We ran HSE06 hybrid DFT on a Zr-on-La substitution neighboring a Si-on-La substitution in hexagonal La2O3 (space group P-3m1, trigonal) (charge +1, spin 1/2, about Cs symmetry, nucleus: La with 7 O at 2.37 to 2.65 Å, 3.6 Å from the atom with the most spin, mean of 2 alike) (remark: hardly checked against measurements for such a metal; this charge is never the stable one; the isotropic part lacks core polarization) and found that its isotropic hyperfine constant a_iso of ¹³⁹La is 2.45 MHz and its anisotropic ¹³⁹La hyperfine coupling constant b (A∥ = a + 2b) is 3.89 MHz.